Calculated properties

With r2SCAN + spin-orbit coupling, we obtain for La2(HPO3)3·2H2O (P-1) a valence-band spin splitting Δ_v of 0.00 meV, a k-linear spin-splitting coefficient of the valence band of 0.00 eV Å, a conduction-band spin splitting Δ_c of 0.00 meV and a k-linear conduction-band spin-splitting coefficient of 0.00 eV Å.
With r2SCAN + spin-orbit coupling, we obtain for TlF (P4/nmm) a valence-band spin splitting Δ_v of 0.00 meV, a k-linear spin-splitting coefficient of the valence band of 0.00 eV Å, a conduction-band spin splitting Δ_c of 0.00 meV and a k-linear conduction-band spin-splitting coefficient of 0.00 eV Å.
Calculations on ThCeBa2O6 (P21/c) with r2SCAN + spin-orbit coupling yield a valence-band spin splitting Δ_v of 0.00 meV, a k-linear spin-splitting coefficient of the valence band of 0.00 eV Å, a conduction-band spin splitting Δ_c of 0.00 meV and a k-linear conduction-band spin-splitting coefficient of 0.00 eV Å.
With r2SCAN + spin-orbit coupling, we obtain for GaAgO2 (R3m) a valence-band spin splitting Δ_v of 44 meV, a k-linear spin-splitting coefficient of the valence band of 0.23 eV Å, a conduction-band spin splitting Δ_c of 0.00 meV and a k-linear conduction-band spin-splitting coefficient of 0.09 eV Å.
Calculations on BaGa2TeO6 (C2/c) with r2SCAN + spin-orbit coupling yield a valence-band spin splitting Δ_v of 0.00 meV, a k-linear spin-splitting coefficient of the valence band of 0.00 eV Å, a conduction-band spin splitting Δ_c of 0.00 meV and a k-linear conduction-band spin-splitting coefficient of 0.00 eV Å.
Calculations on C12H9ClN2O2Ru (P-1) with r2SCAN + spin-orbit coupling yield a valence-band spin splitting Δ_v of 0.00 meV, a k-linear spin-splitting coefficient of the valence band of 0.00 eV Å, a conduction-band spin splitting Δ_c of 0.00 meV and a k-linear conduction-band spin-splitting coefficient of 0.00 eV Å.
Calculations on Na3P (P63cm) with r2SCAN + spin-orbit coupling yield a valence-band spin splitting Δ_v of 0.00 meV and a conduction-band spin splitting Δ_c of 0.00 meV.
Calculations on Pb2SICl (P3m1) with r2SCAN + spin-orbit coupling yield a valence-band spin splitting Δ_v of 28 meV, a conduction-band spin splitting Δ_c of 66 meV and a k-linear conduction-band spin-splitting coefficient of 0.82 eV Å.